Formula, Symmetry, System, measured, Theory, Result
NiIrTi2Si2, "P21/m, #11", -, -, PET-OMat-S (machine-learned potential), volume per atom 14.0 Å^3/atom
hexagonal barium dichloride, -, -, -, PBE+D3, theoretical Eg 4.69 eV
YN (yttrium mononitride), "P63/mmc, #194", -, YN (Fm-3m): band gap = 1.5 eV, HSE, theoretical Eg 1.71 eV
chalcopyrite copper gallium selenide, "I-42d, #122", +0.5% (001) biaxial strain, -, GGA-PBE, frequency of the lowest Γ-point optical mode (negative values denote imaginary frequencies) 62.46 cm⁻¹
ScYAl2O6, P-3m1, -, -, GGA-PBE, bulk modulus B0 182 GPa
TaZr, "Cmmm, #65", -, -, PET-OMAD-S (machine-learned potential), G_Hill 17.81 GPa; aggregate Young's modulus Y (VRH) 51.01 GPa; Poisson's ratio νH in the Hill approximation 0.432; longitudinal wave speed cL in a polycrystal 3.565 km/s; isotropic aggregate VS 1.234 km/s; Debye temperature (elastic) 155.7 K
Zn2AuNi2Ti, "P4mm, #99", -0.8% (100) biaxial strain, -, PET-OMAD-S (machine-learned potential), strain energy per atom -0.030 meV atom⁻¹; ⟨σ∥⟩ (tension positive) 0.124 GPa
MoWTaAs3, "Amm2, #38", -, -, GGA-PBEsol, density of states N(E) averaged over approximately EF ± 0.2 eV 0.502 states/eV per atom